DFT results

formula & system & method & remark & normal component of the electric field within the film (negative if directed against the polarisation) [MV/cm] \\
\hline
a shorted capacitor of wurtzite Al0.67Sc0.33N (0001) between Pt(111) electrodes & 8 cation planes thick, ordered alloy with zigzag chains of the rarer cation, fcc Pt strained to fit the film, abrupt single-domain model, with Ta in place of the metal of the electrode's first plane at its top interface, polarized toward the top interface & RPBE on r2SCAN+rVV10 geometries & not checked against measurements; an electrode reconstructed & -0.2 \\
a shorted capacitor of polar (Pca21) Hf0.5Zr0.5O2 (001) between Mo(110) electrodes & 8 cation planes thick, ordered alloy, bcc Mo strained to fit the film, abrupt single-domain model, polarization counted from cubic fluorite, with Al in place of the metal of the electrode's first plane at its top interface, polarized away from the top interface & PBEsol on r2SCAN+rVV10 geometries & not checked against measurements; an electrode reconstructed & 1.2 \\
short-circuited TiN(111)/ZrO2(001)/TiN(111) capacitor with a polar Pca2_1 film and Ti-terminated electrodes & 8 cation planes thick, rock-salt TiN strained to fit the film, abrupt single-domain model, polarization counted from cubic fluorite, with 1/2 H added for each outermost cation at its top interface, polarized away from the top interface & TASK on r2SCAN+rVV10 geometries & not checked against measurements; a band edge is near the Fermi level in r2SCAN+rVV10, so carriers may spill into the film & -3.8 \\
a shorted capacitor of polar (Pca21) Hf0.5Zr0.5O2 (001) between N-ended TiN(111) electrodes & 8 cation planes thick, ordered alloy, rock-salt TiN strained to fit the film, abrupt single-domain model, polarization counted from cubic fluorite, with 1/2 O removed for each outermost cation at its top interface, polarized toward the top interface & PBEsol on r2SCAN+rVV10 geometries & not checked against measurements; an electrode reconstructed & 1.1 \\